ordered CdTe0.5Se0.5 (#115), temperature: 300, mass of: Se, mass: 127.6 | Boltzmann equation in r²SCAN+rVV10, with Se's mass set to 127.6 | mean lattice thermal conductivity at 300 K by the Boltzmann equation in r2SCAN, with one element's mass changed 3.64 W/(m K) | lattice thermal conductivity in its best direction at 300 K by the Boltzmann equation in r2SCAN, with one element's mass changed 3.74 W/(m K) | lattice thermal conductivity in its worst direction at 300 K by the Boltzmann equation in r2SCAN, with one element's mass changed 3.45 W/(m K) | ratio of the best direction's lattice thermal conductivity to the worst's at 300 K by the Boltzmann equation in r2SCAN, with one element's mass changed 1.09 | mean lattice thermal conductivity with one isotope of each element at 300 K by the Boltzmann equation in r2SCAN, with one element's mass changed 3.68 W/(m K) | mean width of the phonons, as a share of their frequency, at 300 K by the Boltzmann equation in r2SCAN, with one element's mass changed 2.75 %
Ca4HgSe5 (#160) | r²SCAN | volume 34.1 Å³ per atom
Zr3SnO8 (#215) | G0W0@r²SCAN, with spin-orbit coupling where it matters, averaged at 300 K, over all directions | mean hole mass by G0W0 3.80 mₑ
CaSn(BO3)2 (R-3) | HSE06 | energy of formation -2.50 eV per atom
pyrochlore dysprosium stannate, temperature: 300, grain: 20, mass of: Dy, mass: 120.0 | Boltzmann equation in the hybrid HSE06, with Dy's mass set to 120 | share of the lattice thermal conductivity that is tunnelling between modes at 300 K by the Boltzmann equation in HSE06, with one element's mass changed 17.64 % | share of the heat-carrying phonons' scattering that is by four-phonon collisions at 300 K by the Boltzmann equation in HSE06, with one element's mass changed 14.8 % | free path beyond which half of the heat is carried at 300 K by the Boltzmann equation in HSE06, with one element's mass changed 23.8 nm | lattice thermal conductivity along a at 300 K by the Boltzmann equation in HSE06, with one element's mass changed 3.10 W/(m K) | lattice thermal conductivity along b at 300 K by the Boltzmann equation in HSE06, with one element's mass changed 3.10 W/(m K) | lattice thermal conductivity along c at 300 K by the Boltzmann equation in HSE06, with one element's mass changed 3.10 W/(m K)
Al2Sn2O7 (#15) | HSE06 | volume 12.9 Å³ per atom
HoCoSi2 (#63) | r²SCAN, from the optical spectrum | plasma energy of the free electrons 4.78 eV
ScRu3Al2 (#65) | r²SCAN | density 7.79 g/cm³ | energy above competing phases 10 meV/atom | cohesive energy 5.67 eV/atom | states at Fermi level 0.82 per eV per atom
EuGd3S4 (#47) | r²SCAN | energy of formation -2.31 eV per atom
1T-titanium ditelluride (#164) | r²SCAN, from the Fermi surface | mean plasma frequency in r2SCAN 3.16 eV
In3AlP4 (P-43m) | HSE06 | energy of formation -0.43 eV per atom
GaMo4Te4Se4 (#216) | r²SCAN | depth of absorption at 30.4 nm by TDDFT 20.4 nm | depth of absorption at 58.4 nm by TDDFT 16.5 nm | reflectance at 30.4 nm by TDDFT 0.36 % | reflectance at 58.4 nm by TDDFT 10.0 %
Ta6GaC4 (Cmcm) | r²SCAN | net moment 0.00 μB per atom
WRe2B (#63) | r²SCAN | energy of formation -0.25 eV per atom
CeHf7O16 (P1) | r²SCAN+rVV10 | density 10.01 g/cm³ | energy above competing phases 40 meV/atom | cohesive energy 7.84 eV/atom
Sr3Fe3TaSi2O14 (P321) | HSE06 | energy of formation -2.69 eV per atom
YPd7As2(116) slab (#139) | r²SCAN | surface energy 1.14 J/m²
Ca2PbSnTe4 (#166) | r²SCAN+rVV10 | bulk modulus 43 GPa
Sc3MoN4 (#2), temperature: 300, grain: 20 | Boltzmann equation in r²SCAN (remark: without scattering by electrons) | mean lattice thermal conductivity at 300 K by the Boltzmann equation in r2SCAN 20.35 W/(m K) | lattice thermal conductivity in its worst direction at 300 K by the Boltzmann equation in r2SCAN 17.77 W/(m K) | ratio of the best direction's lattice thermal conductivity to the worst's at 300 K by the Boltzmann equation in r2SCAN 1.30 | mean lattice thermal conductivity in r2SCAN at 300 K in grains of 20 nm 5.21 W/(m K)
Li2Pt2Sn (#2) | r²SCAN+rVV10, from the Fermi surface | mean plasma frequency 4.02 eV
ordered Cd0.2Zn0.8Se (#82) | HSEsol | static permittivity 9.1
Pr2ZnBi4 (#115) | phonons alone in r²SCAN, at 300 K | mean free path of electrons at 300 K in r2SCAN 10.5 nm
MgCd2S3 (#36) | r²SCAN | electron-phonon coupling λ with 0.1 holes per atom in r2SCAN 0.30 | logarithmic mean energy of the phonons that couple with 0.1 holes per atom in r2SCAN 8.8 meV | superconducting temperature by anisotropic theory with 0.1 holes per atom in r2SCAN 0.0 K | superconducting temperature with 0.1 holes per atom in r2SCAN 0.0 K
ordered CdSnSb1.5P0.5(100) slab (#5) | r²SCAN | surface energy 0.47 J/m²
L12 Fe3Ga | r²SCAN | ratio of the second-greatest to the greatest of the three principal plasma energies 1 | share of sunlight that a flat surface absorbs 35 % | transmittance of daylight through a film 10 nm thick 20 % | plasmonic quality −ε1/ε2 at 250 nm 0.111 | reflectance at 250 nm 38 % | contrast of the reflectance between polarisations at 250 nm 0 points
MgZn3Te4 (I-42m) | r²SCAN+rVV10 | density 5.16 g/cm³ | energy above competing phases 14 meV/atom | cohesive energy 2.75 eV/atom
Mg2VO3 (#164) | r²SCAN | lowest optical vibration at Γ 213 cm⁻¹
BaPd5 (P6/mmm) | r²SCAN | London penetration depth without defects in r2SCAN, with any correction for spin-orbit coupling 55 nm | coherence length without defects in r2SCAN, with any correction for spin-orbit coupling 3070 nm | product of λ and the phonons' mean square energy 55.6 meV² | logarithmic mean energy of the phonons that couple in r2SCAN, with any correction for spin-orbit coupling 9.5 meV
Fe5CoGa2 (#55) | r²SCAN | ratio of the second-greatest to the greatest of the three principal plasma energies 1 | share of sunlight that a flat surface absorbs 35 % | transmittance of daylight through a film 10 nm thick 21 % | plasmonic quality −ε1/ε2 at 633 nm 0.40 | reflectance at 633 nm 65 % | contrast of the reflectance between polarisations at 633 nm 2 points
CdMoN2 (#194) | HSE06 | calculated band gap 0.00 eV
SrC4H4O6·H2O (#4) | HSE06 | calculated least direct gap 6.56 eV | calculated band gap with spin-orbit coupling 6.52 eV
MgZnPtO4 (Imma) | Boltzmann equation in r²SCAN | share of the lattice thermal conductivity that is tunnelling between modes at 300 K by the Boltzmann equation in r2SCAN 1.00 % | ratio of the lattice thermal conductivity in r2SCAN at 300 K in the best direction to that in the worst 1.83 | lattice thermal conductivity in r2SCAN at 300 K in the worst direction 26.78 W/(m K) | mean width of the phonons, as a share of their frequency, in r2SCAN at 300 K 0.8 % | mean lattice thermal conductivity at 300 K by the Boltzmann equation in r2SCAN 34.90 W/(m K)